Simulation summary

| Formula | System | Functional | Tension-positive uniaxial stress [GPa] |
|---|---|---|---|
| cadmoselite (cadmium selenide) | uniaxially strained by +3% along [11-20], zero transverse strain | LDA | 2.292 |